Calculated properties

At the CCSD(T)//PBE0-D3(BJ) level, the gas-phase reaction SiH(NMe2)3 + NH3 → SiH(NH2)(NMe2)2 + HNMe2 (remark: not checked against measurements) shows a molar enthalpy of reaction, Δ_rH_m, at 298 K of 5.8 kJ mol⁻¹.
According to PW6B95-D3(BJ)//ωB97X-D3(BJ), the gas-phase reaction MoOF4 + SiH3NHSiH3 → Mo(N(SiH3)2)(OH)F4 (second reactant: a molecular model of an imide bridge; surface modeled: silicon nitride) (remark: not checked against measurements) has a H(products) − H(reactants) at 298 K of 49.4 kJ mol⁻¹.
At the r2SCAN-D4//ωB97X-D3(BJ) level, the reaction of MoOCl4 with SiH4 to form MoO(SiH3)Cl3 and HCl in the gas phase (remark: not checked against measurements) shows a H(products) − H(reactants) at 298 K of 51.0 kJ mol⁻¹.
According to PBE0-D3(BJ)//ωB97X-D3(BJ), the gas-phase reaction Si(OCH3)3(CH2CH2CH3) + Si(CH3)(OSiH3)3 → Si(CH3)(OCH3)2(CH2CH2CH3) + Si(OCH3)(OSiH3)3 (second reactant: a molecular model of a methyl; surface modeled: a low-k organosilicate) (remark: not checked against measurements) has a H(products) − H(reactants) at 298 K of 5.7 kJ mol⁻¹.
At the PBE0-D3(BJ)//ωB97X-D3(BJ) level, the gas-phase abstraction Mo(PhEt)2 + H → Mo(cyclo[C(CH2CH2)CHCHCHCHCH])(PhEt) + H2 (PhEt: ethylbenzene) (remark: the same calculation in ωB97M-V missed its lab check on transition metals' reaction enthalpies) shows a H(products) − H(reactants) at 298 K of -5.9 kJ mol⁻¹.
According to ωB97M-V//ωB97X-D3(BJ), the gas-phase ligand-exchange reaction RuOF4 + Si2H6 → RuH(O)F3 + SiH3SiH2F (remark: not checked against measurements; a species has a lower, rearranged form) has a H(products) − H(reactants) at 298 K of -158.6 kJ mol⁻¹, a Gibbs free energy change for the reaction at 100 °C and 1 bar of -170.5 kJ mol⁻¹, a Gibbs free energy change for the reaction at 200 °C and 1 bar of -173.4 kJ mol⁻¹, a Gibbs free energy change for the reaction at 300 °C and 1 bar of -176.3 kJ mol⁻¹ and a Gibbs free energy change for the reaction at 400 °C and 1 bar of -179.1 kJ mol⁻¹.
According to CCSD(T)//PBE0-D3(BJ), the gas-phase reaction GaEtCl2 → GaHCl2 + C2H4 (remark: not checked against measurements) has a molar enthalpy of reaction, Δ_rH_m, at 298 K of 124.3 kJ mol⁻¹.
At the PW6B95-D3(BJ)//ωB97X-D3(BJ) level, the gas-phase reaction SiCl3(CH2CH2CH3) + Si(O)(OSiH3)3 → SiCl3(CHCH2CH3) + Si(OH)(OSiH3)3 (second reactant: a molecular model of a non-bridging oxygen, which is an Si-O radical; surface modeled: silica) (remark: not checked against measurements) shows a H(products) − H(reactants) at 298 K of -96.0 kJ mol⁻¹.
At the ωB97M(2)//PBE0-D3(BJ) level, the gas-phase reaction Hf(NHtBu)4 → Hf(NH2)(NHtBu)3 + Me2C=CH2 (remark: not checked against measurements) shows a molar enthalpy of reaction, Δ_rH_m, at 298 K of 71.8 kJ mol⁻¹.
According to ωB97M(2)//PBE0-D3(BJ), the gas-phase reaction cyclo[CH(SiCl3)CHCHCHCH] → cyclo[C(SiCl2)CHCHCHCH] + HCl (remark: not checked against measurements) has a 298 K enthalpy of reaction of 298.3 kJ mol⁻¹.
According to PBE0-D3(BJ)//ωB97X-D3(BJ), the gas-phase protolysis Ru(EtCp)(dmpd) + N2H4 → Ru(NH2NH)(EtCp) + Hdmpd (Hdmpd: 2,4-dimethyl-1,3-pentadiene, dmpd: 2,4-dimethylpentadienyl) (remark: the same calculation in ωB97M-V missed its lab check on transition metals' reaction enthalpies) has a H(products) − H(reactants) at 298 K of 153.8 kJ mol⁻¹.
At the PBE0-D3(BJ)//ωB97X-D3(BJ) level, the gas-phase silylation Rh(hfac)(CO)2 + Si2H6 → Rh(SiH3)(CO)2 + SiH3OC(CF3)(CHC(CF3)(O)) (hfac: hexafluoroacetylacetonate) (remark: not checked against measurements) shows a H(products) − H(reactants) at 298 K of 68.6 kJ mol⁻¹.
At the r2SCAN-D4//ωB97X-D3(BJ) level, the reaction of MoCl5 with Si2H6 to form Mo(SiH3)Cl4 and SiH3Cl in the gas phase (remark: not checked against measurements) shows a H(products) − H(reactants) at 298 K of -33.1 kJ mol⁻¹.
At the r2SCAN-D4//PBE0-D3(BJ) level, the gas-phase reaction MoCpMe(CO)3 + NH3 → MoMe(NH2)(CO)3 + CpH (remark: not checked against measurements) shows a molar enthalpy of reaction, Δ_rH_m, at 298 K of 186.3 kJ mol⁻¹.
At the r2SCAN-D4//ωB97X-D3(BJ) level, the gas-phase reaction MoOF4 + SiH(OSiH3)3 → MoH(O)F3 + SiF(OSiH3)3 (second reactant: a molecular model of a hydride; surface modeled: silica) (remark: not checked against measurements) shows a H(products) − H(reactants) at 298 K of -29.8 kJ mol⁻¹.
According to CCSD(T)//ωB97X-D3(BJ), the gas-phase ligand exchange BCl3 + Zn(C2H5)2 → BCl2CH2CH3 + Zn(C2H5)Cl (remark: not checked against measurements) has a H(products) − H(reactants) at 298 K of -109.6 kJ mol⁻¹.
According to PW6B95-D3(BJ)//ωB97X-D3(BJ), the gas-phase abstraction TiCl3 + H → TiCl2 + HCl (remark: the same calculation in ωB97M-V missed its lab check on transition metals' reaction enthalpies) has a H(products) − H(reactants) at 298 K of 1.0 kJ mol⁻¹.
At the r2SCAN-D4//PBE0-D3(BJ) level, the gas-phase reaction Nb(NMe2)5 → NbH(NMe2)4 + MeN=CH2 (remark: not checked against measurements) shows a molar enthalpy of reaction, Δ_rH_m, at 298 K of 164.0 kJ mol⁻¹.
At the CCSD(T)//ωB97X-D3(BJ) level, gas-phase SiH2Cl2 activation by IrH(CO)3 through oxidative addition to yield IrH2(SiHCl2)(CO)3 (remark: the same calculation in ωB97M-V missed its lab check on transition metals' reaction enthalpies) shows a H(products) − H(reactants) at 298 K of -135.9 kJ mol⁻¹.
At the ωB97M-V//PBE0-D3(BJ) level, the gas-phase reaction SnMe3(OMe) → SnHMe3 + HCHO (remark: not checked against measurements) shows a molar enthalpy of reaction, Δ_rH_m, at 298 K of 116.0 kJ mol⁻¹, a Gibbs free energy of reaction at 298 K and 1 bar of 75 kJ mol⁻¹, a Gibbs free energy of reaction at 500 K and 1 bar of 44 kJ mol⁻¹ and a Gibbs free energy of reaction at 700 K and 1 bar of 13 kJ mol⁻¹.
According to PBE0-D3(BJ), the gas-phase reaction MoOBr3 + H2 → Mo(O)HBr2 + HBr (remark: not checked against measurements) has a molar enthalpy of reaction, Δ_rH_m, at 298 K of 91.3 kJ mol⁻¹ and a ΔS(298 K, 1 bar) for the reaction of 29 J/(mol K).
According to ωB97M-V//PBE0-D3(BJ), the gas-phase reaction SiMe3(OEt) + HF → SiMe2F(OEt) + CH4 has a molar enthalpy of reaction, Δ_rH_m, at 298 K of -160.2 kJ mol⁻¹, a Gibbs free energy of reaction at 298 K and 1 bar of -161 kJ mol⁻¹, a Gibbs free energy of reaction at 500 K and 1 bar of -160 kJ mol⁻¹ and a Gibbs free energy of reaction at 700 K and 1 bar of -159 kJ mol⁻¹.
According to ωB97M-V//PBE0-D3(BJ), the gas-phase reaction AlH2(hfac) → AlH(hfac) + H (hfac: hexafluoroacetylacetonate) (remark: not checked against measurements) has a 298 K enthalpy of reaction of 267.8 kJ mol⁻¹.
At the ωB97M-V//PBE0-D3(BJ) level, the gas-phase reaction HfCl3(OMe) → HfHCl3 + HCHO (remark: not checked against measurements) shows a molar enthalpy of reaction, Δ_rH_m, at 298 K of 285.1 kJ mol⁻¹, a Gibbs free energy of reaction at 298 K and 1 bar of 240 kJ mol⁻¹, a Gibbs free energy of reaction at 500 K and 1 bar of 207 kJ mol⁻¹ and a Gibbs free energy of reaction at 700 K and 1 bar of 173 kJ mol⁻¹.